crystal  symmetry  case  theory  remark  result
Hg2SnSiAs4  I-4  -  GGA-PBEsol  without LO-TO splitting  maximum zone-center phonon frequency (no LO-TO splitting) 357 cm-1
Ga2SiSe  No. 122  (110) slab, t_film = 8.0 Å  HSE06 hybrid DFT  -  average nearest-neighbor distance ⟨d_NN⟩ 2.417 angstrom; film thickness (nucleus to nucleus) 6.945 angstrom; minimum distance between any two atoms 2.371 angstrom